First-principles data

PBEsol gives trigonal BeZnS₂ (space group P3m1) (-2% uniaxial strain along [0001]) a compression modulus of 90 GPa.

PBEsol predicts that WVC2 (space group R3m) has a compression modulus of 241 GPa.

MACE-MPA-0 (machine-learned potential) gives cubic WRuSi (space group F-43m) a compression modulus of 269 GPa.

PET-OMAD-S (machine-learned potential) predicts that rutile SnO2 (space group P42/mnm) (started as Pnnm) has a compression modulus of 182 GPa. As measured, it has a bulk modulus of 212.3 GPa (adiabatic).